DFT results

In2MoO6 [P42/mnm] | r2SCAN meta-GGA | electrons per atom (filled shells, In 5s) 0.5 | band centre from the valence band top (filled shells, In 5s) -5.23 eV | electrons per atom (filled shells, In 5p) 0.6 | band centre from the valence band top (filled shells, In 5p) -3.59 eV | electrons per atom (filled shells, Mo 4d) 3.2 | band centre from the valence band top (filled shells, Mo 4d) -4.44 eV
Ga4SiO8 [C2/m] | r2SCAN meta-GGA | electrons per atom (filled shells, Ga 4s) 0.5 | band centre from the valence band top (filled shells, Ga 4s) -6.10 eV | electrons per atom (filled shells, Ga 4p) 0.7 | band centre from the valence band top (filled shells, Ga 4p) -3.90 eV | electrons per atom (filled shells, Si 3p) 0.9 | band centre from the valence band top (filled shells, Si 3p) -4.86 eV
YNi3As2 [P-3m1] | r2SCAN meta-GGA | electrons per atom (filled shells, As 4p) 3.9 | band centre from the Fermi level (filled shells, As 4p) -4.76 eV
Pd4As [P-421c] | r2SCAN meta-GGA | electrons per atom (filled shells, Pd 4d) 9.3 | band centre from the Fermi level (filled shells, Pd 4d) -2.62 eV | electrons per atom (filled shells, As 4s) 1.6 | band centre from the Fermi level (filled shells, As 4s) -12.21 eV | electrons per atom (filled shells, As 4p) 3.3 | band centre from the Fermi level (filled shells, As 4p) -5.00 eV
LaPd3Bi3 [P63/m] | r²SCAN+rVV10 | electrons per atom (filled shells, La 5d) 2.0 | band centre from the Fermi level (filled shells, La 5d) -2.47 eV | electrons per atom (filled shells, La 4f) 0.2 | band centre from the Fermi level (filled shells, La 4f) -2.30 eV | electrons per atom (filled shells, Pd 4d) 9.3 | band centre from the Fermi level (filled shells, Pd 4d) -3.06 eV
KLiBiF6 [P-31c] | r2SCAN meta-GGA | electrons per atom (filled shells, F 2p) 5.6 | band centre from the valence band top (filled shells, F 2p) -3.34 eV
Ba3Cu2Sn4 [C2/m] | r2SCAN meta-GGA | electrons per atom (filled shells, Ba 5p) 6.0 | band centre from the Fermi level (filled shells, Ba 5p) -13.71 eV | electrons per atom (filled shells, Cu 3d) 9.8 | band centre from the Fermi level (filled shells, Cu 3d) -2.69 eV | electrons per atom (filled shells, Sn 5s) 1.6 | band centre from the Fermi level (filled shells, Sn 5s) -7.08 eV
TaFe2Ni [P4/mmm] | r2SCAN meta-GGA | electrons per atom (filled shells, Ta 5d) 4.1 | band centre from the Fermi level (filled shells, Ta 5d) -3.28 eV | electrons per atom (filled shells, Fe 3d) 6.8 | band centre from the Fermi level (filled shells, Fe 3d) -2.40 eV | electrons per atom (filled shells, Ni 3d) 8.8 | band centre from the Fermi level (filled shells, Ni 3d) -2.41 eV
CaLaFeTaO6 [Pc] | r²SCAN+U | electrons per atom (filled shells, La 5d) 1.2 | band centre from the valence band top (filled shells, La 5d) -4.47 eV | electrons per atom (filled shells, La 4f) 0.2 | band centre from the valence band top (filled shells, La 4f) -3.38 eV | electrons per atom (filled shells, Fe 3d) 6.1 | band centre from the valence band top (filled shells, Fe 3d) -3.48 eV
Mg5Au2 [Ibam] | r2SCAN meta-GGA | electrons per atom (filled shells, Au 5d) 9.8 | band centre from the Fermi level (filled shells, Au 5d) -5.20 eV
V6NiSi [Pm-3] | r2SCAN meta-GGA | electrons per atom (filled shells, V 3d) 4.0 | band centre from the Fermi level (filled shells, V 3d) -1.73 eV | electrons per atom (filled shells, Ni 3d) 8.7 | band centre from the Fermi level (filled shells, Ni 3d) -2.69 eV | electrons per atom (filled shells, Si 3p) 3.2 | band centre from the Fermi level (filled shells, Si 3p) -3.84 eV
K2NaPu3O12 [R-3m] | r²SCAN+U | electrons per atom (filled shells, K 3p) 6.0 | band centre from the valence band top (filled shells, K 3p) -11.78 eV | electrons per atom (filled shells, Pu 6d) 1.6 | band centre from the valence band top (filled shells, Pu 6d) -3.50 eV | electrons per atom (filled shells, Pu 5f) 4.8 | band centre from the valence band top (filled shells, Pu 5f) -2.03 eV
Mn8Co [I4/mmm] | r2SCAN meta-GGA | electrons per atom (filled shells, Mn 3d) 5.6 | band centre from the Fermi level (filled shells, Mn 3d) -3.42 eV | electrons per atom (filled shells, Co 3d) 7.9 | band centre from the Fermi level (filled shells, Co 3d) -2.21 eV
Ca3Au8Bi [R3m] | r2SCAN meta-GGA | electrons per atom (filled shells, Au 5d) 9.8 | band centre from the Fermi level (filled shells, Au 5d) -4.68 eV | electrons per atom (filled shells, Bi 6s) 1.9 | band centre from the Fermi level (filled shells, Bi 6s) -10.88 eV | electrons per atom (filled shells, Bi 6p) 4.0 | band centre from the Fermi level (filled shells, Bi 6p) -2.58 eV
Pt4Cu5Al [P-1] | r2SCAN meta-GGA | electrons per atom (filled shells, Pt 5d) 9.2 | band centre from the Fermi level (filled shells, Pt 5d) -3.34 eV | electrons per atom (filled shells, Cu 3d) 9.7 | band centre from the Fermi level (filled shells, Cu 3d) -2.58 eV | electrons per atom (filled shells, Al 3p) 2.4 | band centre from the Fermi level (filled shells, Al 3p) -4.64 eV
Sr3TeO6 [P21/c] | r2SCAN meta-GGA | electrons per atom (filled shells, Te 5s) 0.7 | band centre from the valence band top (filled shells, Te 5s) -8.47 eV | electrons per atom (filled shells, Te 5p) 1.2 | band centre from the valence band top (filled shells, Te 5p) -4.56 eV | electrons per atom (filled shells, O 2p) 5.2 | band centre from the valence band top (filled shells, O 2p) -1.65 eV